Simulation summary

Task: estimate the DFT-PBEsol result for the (100) surface of BaAuAl2Ge (space group I4mm) (13.3 Å film).
Answer: E_surf 0.92 J/m2

Q: What does MACE-MPA-0 (machine-learned potential) give for Ge4O9Pb (space group P-6c2)?
A: The highest zone-center phonon frequency of the computed cell is 841.9 1/cm.

Q: What does TM give for aluminum gallium telluride (AlGaTe5) (space group Cmc21) (remark: doubtful: it includes the strain energy of another functional's geometry)?
A: The ΔH_f is -0.27 eV/atom.

Q: What does DFT-HSE06 give for the (110) face of ordered CoGe0.2Si0.8 (space group P4/m) (9.1 Å slab) (remark: doubtful: it includes the strain energy of another functional's geometry)?
A: The E_surf is 1.21 J/m2.

Q: What does HISS give for the (100) surface of ThCl4 (space group I41/a) (9.7 Å film)?
A: The computed direct band gap is 6.382 eV.

Q: What does DFT-HSE06 give for barium tin telluride (BaSn2Te3) (space group P-1) (remark: doubtful: it includes the strain energy of another functional's geometry)?
A: The ΔH_f is -0.80 eV/atom.

Task: estimate the GAM result for a neutral Ga vacancy in Nb2Co2GaBi (space group I-42d) (24-atom cell, from the pure elements) (remark: doubtful: it includes the strain energy of another functional's geometry).
Answer: formation energy E_f 5.01 eV

Task: estimate the DFT-HSE06 result for a neutral Ni-on-Ga antisite (site 2 of 3) in Ni4AuGa3 (space group P4/mmm) (32-atom cell).
Answer: mean density of states in a window of roughly ±0.4 eV centred on E_F 0.375 states/eV per atom

Task: estimate the HSE06+D3(BJ) result for a neutral vanadium interstitial in niobium vanadium iodide (NbVI6) (space group P-31m) (supercell size: 24 atoms) (remark: doubtful: the run may have ended in a false, metastable or unconverged electronic or spin state).
Answer: computed energy gap between occupied and unoccupied states 0.000 eV

Q: What does r²SCAN+D3(BJ) give for the Cu-Li-Zn compound Cu8Li3Zn3 (space group C2/m) (remark: doubtful: it includes the strain energy of another functional's geometry)?
A: The alloy formation enthalpy from the Immm parent compounds Cu4Zn3 and Cu4Li3 is -46.83 meV atom⁻¹.

Q: What does HISS give for a neutral Sc vacancy (site 2 of 4) in Sc7GaN8 (space group C2/m) (32-atom cell) (remark: doubtful: the moment doesn't fit the electron count, so bands are partly filled on this k-mesh)?
A: The computed maximum bandgap in the neighbourhood of the Fermi energy is 1.099 eV, the computed energy gap between occupied and unoccupied states is 0.000 eV, the total spin magnetic moment of the cell is 2.25 Bohr magnetons and the max. atomic spin moment m_s is 0.625 Bohr magnetons.

Task: estimate the rev-vdW-DF2 result for hafnium zirconium tin sulfide (HfZrSn2S8) (space group P2/m).
Answer: ΔH_f -1.05 eV/atom

Q: What does Stillinger-Weber (force field) give for Hg4S2SeTe (space group Amm2)?
A: The θ_D^el is 169.9 K.

Task: estimate the DFT (LDA) result for Cl2F4MoNa2 (space group C2/m).
Answer: max. atomic spin moment m_s 1.569 Bohr magnetons

Task: estimate the r²SCAN+rVV10 result for the neutral Vac_Sr defect in OPScSr (space group Pmc21) (32-atom host supercell, chemical potentials taken from the elemental phases).
Answer: formation energy E_f 6.33 eV

Q: What does BEEF-vdW give for the La_Mo defect in beta-Ge2Mo (space group I4/mmm) (1 out of 9)?
A: The mean density of states in a window of roughly ±0.4 eV centred on E_F is 0.361 states/eV per atom.

Task: estimate the DFT-PBEsol result for the neutral Vac_O defect (1-fold site) in potassium iron molybdenum oxide (KFeMo2O8) (space group P-3m1) (supercell size: 36 atoms).
Answer: total spin magnetic moment of the cell 13 Bohr magnetons and max. atomic spin moment m_s 3.725 Bohr magnetons

Q: What does DFT-HSE06 give for the neutral Vac_Co defect in Mo-Ru-Co compound Mo2Ru3Co3 (space group P-6m2) (24-atom host supercell, chemical potentials taken from the elemental phases) (remark: doubtful: it includes the strain energy of another functional's geometry)?
A: The formation energy E_f is 1.73 eV.

Task: estimate the DFT-r2SCAN result for lead cadmium telluride (Pb2CdTe3) (space group Immm).
Answer: mean density of states in a window of roughly ±0.4 eV centred on E_F 0.115 states/eV per atom, G_Hill 21.27 GPa, Young's modulus (Voigt–Reuss–Hill average) 55.06 GPa, polycrystalline Poisson's ratio ν (Hill average) 0.294, polycrystalline longitudinal elastic wave velocity v_l 3.074 km s⁻¹ and v_t (polycrystal) 1.661 km s⁻¹

Experimentally, Li2CoSnS4 (Pc) has a band gap of 2.42 eV (monoclinic).
Task: estimate the DFT-HSE06 result for Li2CoSnS4 (space group Pc).
Answer: computed maximum bandgap in the neighbourhood of the Fermi energy 3.027 eV, computed energy gap between occupied and unoccupied states 3.027 eV and max. atomic spin moment m_s 2.592 Bohr magnetons

Q: What does AM05 give for the W-Ir-Pt compound W2Ir5Pt (space group Amm2)?
A: The mean density of states in a window of roughly ±0.4 eV centred on E_F is 0.676 states/eV per atom.

Task: estimate the DFT (LDA) result for Nb3WC4 (space group Fmm2) (remark: doubtful: it includes the strain energy of another functional's geometry).
Answer: alloy formation enthalpy from the P-6m2 parent compounds WC and NbC 7.118 meV atom⁻¹

Q: What does r²SCAN-L give for TiIr2 (space group Cmmm) (remark: doubtful: it includes the strain energy of another functional's geometry)?
A: The ΔH_f is -0.80 eV/atom.

Task: estimate the DFT-r2SCAN result for the (100) face of Ag2CaGeS4 (space group I222) (13.5 Å slab).
Answer: average nearest-neighbor distance 2.395 Å, z_max − z_min of the slab's atomic positions 13.35 Å and closest atom–atom distance 2.219 Å